## orthorhombic BaCaZn2Sn2 in Imm2, orthorhombic
r²SCAN results
lattice constant a: 4.626 Å
lattice constant b: 18.65 Å
lattice constant c: 7.992 Å
density: 5.255 g/cm³
mean distance to the nearest neighbour: 2.928 Å
shortest distance from Ba to its first shell of neighbours: 3.529 Å

## tetragonal Zr5TaSi4 in P4/m, tetragonal
r²SCAN results
lattice constant a: 6.976 Å
lattice constant c: 3.735 Å
density: 6.848 g/cm³
mean distance to the nearest neighbour: 2.619 Å

## trigonal Mg3Zn3S2Se4 in P3m1, trigonal, at a pressure of 4 GPa
HSE results
lattice constant a: 3.972 Å
lattice constant c: 19.41 Å
density: 4.064 g/cm³
mean distance to the nearest neighbour: 2.404 Å
shortest distance from S to its first shell of neighbours: 2.312 Å
longest distance from S to its first shell of neighbours: 2.408 Å

## Zr2N2Te in P-3m1
r²SCAN results
lattice constant a: 3.698 Å
lattice constant c: 7.090 Å
density: 6.684 g/cm³
mean distance to the nearest neighbour: 2.355 Å
shortest distance from Zr to its first shell of neighbours: 2.165 Å
longest distance from Zr to its first shell of neighbours: 2.171 Å